DFT results

Calculations on an O-on-N substitution (ON) in wurtzite-derived Zn3WN4 (site 2a at 0 0.83 0.15) with r2SCAN with HSE06 band edges yield a (+1/0) CTL above the VBM of 3.10 eV and a (+1/0) CTL below the CBM of 0.74 eV.

With HSE06, we obtain for a F-on-O substitution (FO) in AlTaO4 [C2/m] (site 4i at 0.14 0 0.03) a (+1/0) CTL above the VBM of 4.80 eV and a (+1/0) CTL below the CBM of 0.94 eV.